DFT results

## shorted metal-ferroelectric-metal structure of Pca2_1 Hf₀.₅Zr₀.₅O₂(111) with Ru(0001) as top and bottom electrodes, hcp ruthenium strained onto a cation-ordered film of 6 cation planes, sharp-interface monodomain model, polarization relative to the cubic CaF₂-type structure
PBEsol on r2SCAN+rVV10 geometries results
remark: the same calculation in HSE06 missed its lab check
n-type SBH (polarization away from the interface): 1.56 eV
electron SBH at the interface on the head side of the polarization vector: 1.74 eV
hole injection barrier at the electrode from which the polarization points away: 2.46 eV
depth of the valence-band maximum below the electrode Fermi level (P toward the interface): 2.27 eV

## a shorted capacitor of polar (Pca21) Hf0.5Zr0.5O2 (001) between Ti-ended TiN(111) electrodes, 8 cation planes thick, ordered alloy, rock-salt TiN strained to fit the film, abrupt single-domain model, polarization counted from cubic fluorite, with 1 O removed for each outermost cation at its top interface, polarized toward the top interface
TASK on r2SCAN+rVV10 geometries results
remark: the same calculation in HSE06 missed its lab check; a band edge is near the Fermi level in r2SCAN+rVV10, so carriers may spill into the film
n-type SBH (polarization away from the interface): 1.03 eV
electron SBH at the interface on the head side of the polarization vector: -0.01 eV
hole injection barrier at the electrode from which the polarization points away: 4.28 eV
depth of the valence-band maximum below the electrode Fermi level (P toward the interface): 5.32 eV

## a shorted capacitor of tetragonal (P4mm) BaTiO3 (001) between SrO-ended SrRuO3(001) electrodes, 25 cation planes thick, ending in TiO2, cubic perovskite SrRuO3 strained to fit the film, abrupt single-domain model
TASK on r2SCAN+rVV10 geometries results
remark: the same calculation in HSE06 missed its lab check; a band edge is near the Fermi level in r2SCAN+rVV10, so carriers may spill into the film
n-type SBH (polarization away from the interface): 1.39 eV
electron SBH at the interface on the head side of the polarization vector: 0.37 eV
hole injection barrier at the electrode from which the polarization points away: 1.22 eV
depth of the valence-band maximum below the electrode Fermi level (P toward the interface): 2.24 eV

## shorted metal-ferroelectric-metal structure of Pca2_1 Hf₀.₅Zr₀.₅O₂(001) with W(110) as top and bottom electrodes, 8 cation planes thick, ordered alloy, bcc W strained to fit the film, abrupt single-domain model, polarization counted from cubic fluorite, with Ti in place of all the outermost cations at its top interface, polarized toward the top interface
LDA on r2SCAN+rVV10 geometries results
remark: the same calculation in HSE06 missed its lab check
n-type SBH (polarization away from the interface): 1.38 eV
electron SBH at the interface on the head side of the polarization vector: 1.63 eV
hole injection barrier at the electrode from which the polarization points away: 2.63 eV
depth of the valence-band maximum below the electrode Fermi level (P toward the interface): 2.37 eV

## shorted metal-ferroelectric-metal structure of Pca2_1 Hf₀.₅Zr₀.₅O₂(001) with Mo(110) as top and bottom electrodes, 8 cation planes thick, ordered alloy, bcc Mo strained to fit the film, abrupt single-domain model, polarization counted from cubic fluorite, with 1/2 O removed and 1/2 N added for each outermost cation at its top interface, polarized toward the top interface
TASK on r2SCAN+rVV10 geometries results
remark: the same calculation in HSE06 missed its lab check
n-type SBH (polarization away from the interface): 1.94 eV
electron SBH at the interface on the head side of the polarization vector: 1.65 eV
hole injection barrier at the electrode from which the polarization points away: 3.42 eV
depth of the valence-band maximum below the electrode Fermi level (P toward the interface): 3.70 eV

## a shorted capacitor of tetragonal (P4mm) PbTiO3 (001) between Pt(001) electrodes, 17 cation planes thick, ending in TiO2, fcc Pt strained to fit the film, abrupt single-domain model, with Zr in place of all the outermost cations at its top interface, polarized away from the top interface
PBEsol with a finer k-mesh on r2SCAN+rVV10 geometries results
remark: the same calculation in HSE06 missed its lab check
n-type SBH (polarization away from the interface): 0.40 eV
electron SBH at the interface on the head side of the polarization vector: 0.35 eV
hole injection barrier at the electrode from which the polarization points away: 1.30 eV
depth of the valence-band maximum below the electrode Fermi level (P toward the interface): 1.35 eV

## short-circuited metal-ferroelectric-metal capacitor of P4mm PbZr₀.₅Ti₀.₅O₃(001) with NiO₂-terminated LaNiO₃(001) as the metal, 17 cation planes thick, ending in PbO, ordered alloy, cubic perovskite LaNiO3 strained to fit the film, abrupt single-domain model
spin-polarized r2SCAN+rVV10 on geometries relaxed without spin results
remark: the same calculation in HSE06 missed its lab check; the electrode is strained by up to 5.1%; sensitive to spin; carriers spilled into the film in r2SCAN+rVV10, so barriers and fields reflect a pinned band edge, not the interface
n-type SBH (polarization away from the interface): 3.09 eV
electron SBH at the interface on the head side of the polarization vector: 1.87 eV
hole injection barrier at the electrode from which the polarization points away: -0.27 eV
depth of the valence-band maximum below the electrode Fermi level (P toward the interface): 0.95 eV

## short-circuited metal-ferroelectric-metal capacitor of P4mm PbTiO₃(001) with RuO₂-terminated SrRuO₃(001) as the metal, 17 cation planes thick, ending in PbO, cubic perovskite SrRuO3 strained to fit the film, abrupt single-domain model, with Ba in place of all the outermost cations at its top interface, polarized away from the top interface
LDA on r2SCAN+rVV10 geometries results
remark: the same calculation in HSE06 missed its lab check; sensitive to spin; a band edge is near the Fermi level in r2SCAN+rVV10, so carriers may spill into the film
n-type SBH (polarization away from the interface): 1.19 eV
electron SBH at the interface on the head side of the polarization vector: -0.11 eV
hole injection barrier at the electrode from which the polarization points away: 0.37 eV
depth of the valence-band maximum below the electrode Fermi level (P toward the interface): 1.67 eV

## Pt(111)/wz-Al₀.₆₇Sc₀.₃₃N(0001)/Pt(111) heterostructure under short-circuit conditions, 8 cation monolayers, chemically ordered with zigzag rows of the minor cation, single-domain state, abrupt contacts to fcc Pt strained onto the film
spin-polarized r2SCAN+rVV10 on geometries relaxed without spin results
remark: the same calculation in HSE06 missed its lab check
n-type SBH (polarization away from the interface): 1.87 eV
electron SBH at the interface on the head side of the polarization vector: 2.22 eV
hole injection barrier at the electrode from which the polarization points away: 1.48 eV
depth of the valence-band maximum below the electrode Fermi level (P toward the interface): 1.12 eV

## shorted metal-ferroelectric-metal structure of Pca2_1 ZrO₂(001) with Ta-terminated TaN(111) as top and bottom electrodes, 8 cation layers, rock-salt TaN strained to match the film, abrupt interfaces, single domain, polarization referenced to cubic fluorite
PBEsol with a finer k-mesh on r2SCAN+rVV10 geometries results
remark: the same calculation in HSE06 missed its lab check; an electrode reconstructed
n-type SBH (polarization away from the interface): 0.73 eV
electron SBH at the interface on the head side of the polarization vector: 1.25 eV
hole injection barrier at the electrode from which the polarization points away: 3.13 eV
depth of the valence-band maximum below the electrode Fermi level (P toward the interface): 2.61 eV

## shorted metal-ferroelectric-metal structure of Pca2_1 Hf₀.₅Zr₀.₅O₂(111) with N-terminated MoN(0001) as top and bottom electrodes, 6 cation layers thick, ordered alloy, NiAs-type MoN strained to match the film, abrupt interfaces, single domain, polarization relative to cubic fluorite
RPBE on r2SCAN+rVV10 geometries results
remark: the same calculation in HSE06 missed its lab check; the electrode is strained by up to 5.4%; an electrode reconstructed
n-type SBH (polarization away from the interface): 2.72 eV
electron SBH at the interface on the head side of the polarization vector: 2.49 eV
hole injection barrier at the electrode from which the polarization points away: 1.39 eV
depth of the valence-band maximum below the electrode Fermi level (P toward the interface): 1.63 eV

## short-circuited LaNiO₃(001)/HfO₂(001)/LaNiO₃(001) capacitor with a polar Pca2_1 film and LaO-terminated electrodes, 8 cation planes thick, cubic perovskite LaNiO3 strained to fit the film, abrupt single-domain model, polarization counted from cubic fluorite
RPBE on r2SCAN+rVV10 geometries results
remark: the same calculation in HSE06 missed its lab check; the electrode is strained by up to 6.6%; an electrode reconstructed
n-type SBH (polarization away from the interface): 3.11 eV
electron SBH at the interface on the head side of the polarization vector: 2.83 eV
hole injection barrier at the electrode from which the polarization points away: 1.41 eV
depth of the valence-band maximum below the electrode Fermi level (P toward the interface): 1.69 eV

## wurtzite-phase Al₀.₇₅Y₀.₂₅N (0001) layer between two grounded Ta-terminated TaN (111) contacts, 8-cation-layer film, minority cations ordered in zigzag chains, NaCl-type TaN electrodes strained to the film's lattice, monodomain, sharp interfaces
PBEsol on r2SCAN+rVV10 geometries results
remark: the same calculation in HSE06 missed its lab check; the electrode is strained by up to 7.8%; an electrode reconstructed
n-type SBH (polarization away from the interface): 0.74 eV
electron SBH at the interface on the head side of the polarization vector: 1.11 eV
hole injection barrier at the electrode from which the polarization points away: 1.99 eV
depth of the valence-band maximum below the electrode Fermi level (P toward the interface): 1.62 eV

## short-circuited Pt/BaTiO₃/Pt heterostructure (tetragonal P4mm film, all layers (001)-oriented), 9 cation planes thick, ending in BaO, fcc Pt strained to fit the film, abrupt single-domain model
PBEsol on r2SCAN+rVV10 geometries results
remark: the same calculation in HSE06 missed its lab check; the film is so thin that its interfaces distort its middle
n-type SBH (polarization away from the interface): 0.47 eV
electron SBH at the interface on the head side of the polarization vector: 0.70 eV
hole injection barrier at the electrode from which the polarization points away: 1.37 eV
depth of the valence-band maximum below the electrode Fermi level (P toward the interface): 1.14 eV

## slab of Pca2_1 HfO₂(111) in contact on both sides with the (111) surface of short-circuited iridium electrodes, 6-cation-layer monodomain film, abrupt interfaces, face-centered cubic iridium strained to match, cubic fluorite as the polarization reference
RPBE on r2SCAN+rVV10 geometries results
remark: the same calculation in HSE06 missed its lab check
n-type SBH (polarization away from the interface): 2.27 eV
electron SBH at the interface on the head side of the polarization vector: 2.40 eV
hole injection barrier at the electrode from which the polarization points away: 2.26 eV
depth of the valence-band maximum below the electrode Fermi level (P toward the interface): 2.13 eV

## wurtzite-phase Al₀.₆₇Sc₀.₃₃N (0001) layer between two grounded Ti-terminated TiN (111) contacts, 6-cation-layer film, minority cations ordered in zigzag chains, NaCl-type TiN electrodes strained to the film's lattice, monodomain, sharp interfaces
RPBE on r2SCAN+rVV10 geometries results
remark: the same calculation in HSE06 missed its lab check; the electrode is strained by up to 5.6%; the film is so thin that its interfaces distort its middle
n-type SBH (polarization away from the interface): 0.31 eV
electron SBH at the interface on the head side of the polarization vector: 1.62 eV
hole injection barrier at the electrode from which the polarization points away: 2.60 eV
depth of the valence-band maximum below the electrode Fermi level (P toward the interface): 1.29 eV

## short-circuited capacitor of tetragonal P4mm PbTiO₃(001) with TiN(001) electrodes, 16 cation planes thick, ending in TiO2 below and PbO above, rock-salt TiN strained to fit the film, abrupt single-domain model, polarized toward the top interface
spin-polarized r2SCAN+rVV10 on geometries relaxed without spin results
remark: the same calculation in HSE06 missed its lab check; the electrode is strained by up to 8.1%; sensitive to the k-mesh; carriers spilled into the film in r2SCAN+rVV10, so barriers and fields reflect a pinned band edge, not the interface
n-type SBH (polarization away from the interface): -0.05 eV
electron SBH at the interface on the head side of the polarization vector: -0.20 eV
hole injection barrier at the electrode from which the polarization points away: 2.08 eV
depth of the valence-band maximum below the electrode Fermi level (P toward the interface): 2.23 eV

## short-circuited Pd/PbTiO₃/Pd heterostructure (tetragonal P4mm film, all layers (001)-oriented), 16 cation planes thick, ending in TiO2 below and PbO above, fcc Pd strained to fit the film, abrupt single-domain model, polarized away from the top interface
spin-polarized r2SCAN+rVV10 on geometries relaxed without spin results
remark: the same calculation in HSE06 missed its lab check; carriers spilled into the film in r2SCAN+rVV10, so barriers and fields reflect a pinned band edge, not the interface
n-type SBH (polarization away from the interface): 1.40 eV
electron SBH at the interface on the head side of the polarization vector: -0.04 eV
hole injection barrier at the electrode from which the polarization points away: 0.54 eV
depth of the valence-band maximum below the electrode Fermi level (P toward the interface): 1.98 eV

## short-circuited metal-ferroelectric-metal capacitor of P4mm BaTiO₃(001) with MoO₂-terminated SrMoO₃(001) as the metal, BaO-terminated film of 17 cation planes, cubic perovskite SrMoO₃ electrodes coherently strained to the film, sharp interfaces, monodomain
PBEsol with a finer k-mesh on r2SCAN+rVV10 geometries results
remark: the same calculation in HSE06 missed its lab check; carriers spilled into the film in r2SCAN+rVV10, so barriers and fields reflect a pinned band edge, not the interface
n-type SBH (polarization away from the interface): 0.17 eV
electron SBH at the interface on the head side of the polarization vector: -0.27 eV
hole injection barrier at the electrode from which the polarization points away: 1.64 eV
depth of the valence-band maximum below the electrode Fermi level (P toward the interface): 2.08 eV

## short-circuited WN(0001)/Al₀.₆₇Sc₀.₃₃N(0001)/WN(0001) capacitor with a wurtzite film and N-terminated electrodes, WN of NiAs structure type constrained to the film's in-plane cell, ordered alloy 8 cationic layers thick with minority cations along zigzag chains, one domain, sharp interfaces
PBEsol with a finer k-mesh on r2SCAN+rVV10 geometries results
remark: the same calculation in HSE06 missed its lab check; an electrode reconstructed; a band edge is near the Fermi level in r2SCAN+rVV10, so carriers may spill into the film
n-type SBH (polarization away from the interface): 2.26 eV
electron SBH at the interface on the head side of the polarization vector: 2.62 eV
hole injection barrier at the electrode from which the polarization points away: 0.59 eV
depth of the valence-band maximum below the electrode Fermi level (P toward the interface): 0.24 eV